First-principles data

3R-MoSSe, two-dimensional crystal, 2 layers / PBE+D3(BJ) (remark: doubtful) / electron effective mass: 0.56 m_e
Li2CdGeO4 (C222_1, no. 20) / GGA-PBE / electron effective mass: 0.41 m_e
K4SnSiO6 (P2_1/m, no. 11) / DFT-LDA / electron effective mass: 0.45 m_e
CdI2-type SnSe2, two-dimensional crystal, 2 layers / r²SCAN+rVV10 / electron effective mass: 0.31 m_e
RbAlHf2S6 (P4/mmm, no. 123) / GGA-PBE (remark: doubtful: the gap is so narrow that the bands may be inverted) / electron effective mass: 0.57 m_e
NiHfO3 (R-3, no. 148) / PBEsol+U (remark: doubtful) / electron effective mass: 1.94 m_e
Sn3V2O8 (C2), sheet, 1 layer / rev-vdW-DF2 / electron effective mass: 1.40 m_e
AlInB10As12 (Cm) / GGA-PBE (remark: doubtful: the gap is so narrow that the bands may be inverted) / electron effective mass: 0.31 m_e
ScGa3O6 (R-3, no. 148) / optB88-vdW / electron effective mass: 0.35 m_e
HfZrGe2O8 (I-4m2) / GGA-PBEsol / electron effective mass: 0.50 m_e
ScInO3 (R3c, no. 161) / r²SCAN / electron effective mass: 0.40 m_e
AlIn2Ga2P5 (I-4m2, no. 119) / GGA-PBE / electron effective mass: 0.10 m_e
Sb2Se3 (Pnma, no. 62) / PBE+D3(BJ) (remark: doubtful: the k-points may have missed a band edge, or a crossing of bands) / electron effective mass: 0.50 m_e [experiment: electron mass = 2.2 m_e]
AlIn3P4 (P-43m) / WC / electron effective mass: 0.10 m_e
LaLuY2O6 (Pm, no. 6) / vdW-DF / electron effective mass: 1.26 m_e
InGa2Al3N6 (Cm, no. 8) / DFT-LDA / electron effective mass: 0.24 m_e
InGa5P3As3 (Cm) / revPBE / electron effective mass: 0.10 m_e
In2Ga2AlPAs4 (Cm, no. 8) / r²SCAN / electron effective mass: 0.07 m_e
HfSnSi2O8 (P1) / GGA-PBE / electron effective mass: 0.98 m_e
MgZn4S4Se (R3m) / GGA-PBEsol / electron effective mass: 0.16 m_e
Hf2GeSiO8 (I-4) / LAK / electron effective mass: 1.43 m_e
In3Al2GaP3As3 (Cm) / PBEsol+D3(BJ) / electron effective mass: 0.09 m_e
Sb2NbVO10 (Pm, no. 6) / GGA-PBE (remark: doubtful) / electron effective mass: 0.62 m_e
ZrMo2O8 (P-3m1, no. 164), two-dimensional crystal, 2 layers / DFT-LDA / electron effective mass: 0.58 m_e
WS2 (P6_3/mmc, no. 194) / GGA-PBE / electron effective mass: 0.51 m_e
YCoO3 (R-3c) / DFT-LDA (remark: doubtful: the gap is so narrow that the bands may be inverted) / electron effective mass: 4.85 m_e
SnSiGe2O8 (P-1) / TASK / electron effective mass: 0.32 m_e
Cu3TaSeS3 (R3m, no. 160) / rSCAN / electron effective mass: 1.18 m_e
SnPS3 (R-3, no. 148), two-dimensional crystal, 2 layers / DFT-LDA / electron effective mass: 0.76 m_e
AgBiPCl (R3m, no. 160) / PBEsol+D3 (remark: doubtful) / electron effective mass: 0.45 m_e
Si3Ge9N16 (P1, no. 1) / GGA-PBE / electron effective mass: 0.33 m_e
BiSbSTe2 (R3m, no. 160) / MS2 / electron effective mass: 0.17 m_e